At the PBEsol level, SnPbSi2 [R3m] (remark: doubtful: the cell and its end members may not have kept one structure) shows a SnSi$_{3}$–SnPb$_{3}$ mixing energy (R3m endmembers as reference) of 142.2 meV per atom.